First-principles data

Q: What does r2SCAN meta-GGA give for wolframite InTaO4 (P2/c)?
A: The bulk modulus is 190 GPa.
When InTaO4 (P2/c) is measured, the bulk modulus is 179 GPa (wolframite).

Q: What does DFT (PBEsol) give for TaAlCa$_2$O$_6$ (#225)?
A: The bulk modulus is 190 GPa.

Q: What does HSE06 hybrid DFT give for ZnYP (#187)?
A: The bulk modulus is 92 GPa.

Q: What does DFT (PBEsol) give for IrHf$_3$Zr$_2$ (#166)?
A: The bulk modulus is 134 GPa.

Task: estimate the PET-OMAD-S (machine-learned potential) result for GaTa$_2$Si (#160) (remark: doubtful: it relaxed to a cell whose proportions differ from the given one's by over 8%).
Answer: bulk modulus 155 GPa

Task: estimate the AFQMC result for rock-salt aluminium nitride.
Answer: bulk modulus 276 GPa
In the lab, AlN (Fm-3m) shows a bulk modulus of 221 GPa (rock-salt, high-pressure phase, zero-pressure value, energy-dispersive XRD).

Q: What does MACE-MPA-0 (machine-learned potential) give for Ni$_4$TiZrSi$_4$ (#65)?
A: The bulk modulus is 171 GPa.

Q: What does DFT (PBEsol) give for LaIr3Ni2 (P6/mmm)?
A: The bulk modulus is 221 GPa.

Q: What does DFT (PBEsol) give for TaLi$_3$Se$_3$S (#8)?
A: The bulk modulus is 27 GPa.

Task: estimate the DFT (PBEsol) result for GaAl$_2$Co$_3$ (#164).
Answer: bulk modulus 197 GPa

Task: estimate the PET-MAD-S 1.6 (machine-learned potential) result for HgMg$_2$Ge (#225).
Answer: bulk modulus 60 GPa

Task: estimate the HSE06 hybrid DFT result for SnZr$_2$ (#140).
Answer: bulk modulus 113 GPa

Task: estimate the MACE-MPA-0 (machine-learned potential) result for Pd$_7$Co (#139).
Answer: bulk modulus 153 GPa

Task: estimate the MACE-MPA-0 (machine-learned potential) result for Ni$_2$NbSi$_2$ (#139).
Answer: bulk modulus 183 GPa

Task: estimate the HISS result for RhIrHfMg (#216).
Answer: bulk modulus 197 GPa

Q: What does DFT (PBEsol) give for NiMo$_2$ (#140)?
A: The bulk modulus is 271 GPa.

Q: What does PET-OMAD-S (machine-learned potential) give for Ba2CdSeO6 (Fm-3m)?
A: The bulk modulus is 128 GPa.

Task: estimate the DFT (PBEsol) result for ZrIrSb (F-43m).
Answer: bulk modulus 165 GPa

Task: estimate the rVV10 result for WTaSSe$_3$ (#156).
Answer: bulk modulus 51 GPa

Q: What does N12 give for B$_4$PBiSb$_2$ (#160)?
A: The bulk modulus is 107 GPa.

Q: What does r2SCAN meta-GGA give for GaAg$_2$Sr (#166)?
A: The bulk modulus is 47 GPa.

Task: estimate the DFT (PBEsol) result for NbLiSO$_6$ (#146).
Answer: bulk modulus 154 GPa

Task: estimate the PET-OMat-S (machine-learned potential) result for Sn$_3$Zr$_8$Ge (#89).
Answer: bulk modulus 107 GPa

Q: What does DFT (PBEsol) give for BaLi$_4$As$_2$ (#166)?
A: The bulk modulus is 38 GPa.

Q: What does DFT (PBEsol) give for NbZr$_4$ScSi$_4$ (#83)?
A: The bulk modulus is 143 GPa.

Q: What does MACE-MPA-0 (machine-learned potential) give for GaCu$_3$Y$_2$ (#8)?
A: The bulk modulus is 74 GPa.

Task: estimate the DFT (PBEsol) result for HgZnBeTe$_3$ (#9).
Answer: bulk modulus 50 GPa

Task: estimate the DFT (PBEsol) result for WTiGe (#189).
Answer: bulk modulus 199 GPa

Task: estimate the DFT (PBEsol) result for NaCsH$_2$ (#160).
Answer: bulk modulus 15 GPa

Q: What does SevenNet-l3i5 (machine-learned potential) give for TiZrSi$_2$ (#11)?
A: The bulk modulus is 142 GPa.

Task: estimate the r2SCAN meta-GGA result for MgZrCuAg (F-43m).
Answer: bulk modulus 104 GPa

Task: estimate the SevenNet-0 (machine-learned potential) result for ZrIrCu (Cmcm).
Answer: bulk modulus 149 GPa